[r2SCAN meta-GGA] VCl3 (vanadium trichloride) (space group P-31m, #162), 2D sheet, 2 monolayers: net moment = 0.50 μB/atom
[r2SCAN meta-GGA] Ca3IrIn3Ge2 (space group P-62m), (10-10) surface, 19.0 Å film: work function = 3.17 eV
[SevenNet-0 (machine-learned potential)] TiSbP3 (space group Pm): highest zone-centre vibration of the computed cell = 366.1 cm⁻¹
[HSE06 hybrid DFT] (1 0 0)-oriented CuYSTe surface (space group P21/c, #14), film 12.4 angstroms in thickness: surface energy = 0.74 J/m2
[r2SCAN meta-GGA] Rh2BiTe3 (rhodium bismuth telluride) (space group P-3, #147), Se_Te center, site fraction 1/18: mean distance from the doped site to its 3 nearest neighbours = 2.510 Å
[rVV10] Nb4Mo3Ru2 intermetallic (space group P-3m1, #164), (0001)-oriented surface, film 8.2 angstroms in thickness: work function = 4.34 eV
[PET-OMat-S (machine-learned potential)] HfZr5In4 intermetallic (space group P4/mmm, #123): energy of formation = -0.26 eV/atom
[GGA-PBEsol] Fe2Al (space group I41/amd), (001) surface, 11.2 Å film: work function = 4.47 eV